low-density a-InGaZnO4 (ρ = 5.24 g/cm³), O atom (bonded to 2 In and 2 Ga; 3.32 Å from the defect) at interstitial H (charge -1; as H on metal; nearest metals Ga at 1.6 Å, In at 2.0 Å, Ga at 2.9 Å, Ga at 3.1 Å and Ga at 3.1 Å) | r2SCAN (remark: such values missed their lab check; a learned potential made the glass; usually not the lowest form at this charge) | ¹⁷O quadrupole coupling C_Q (eQV_zz/h): -2.95 MHz | ηQ: 0.38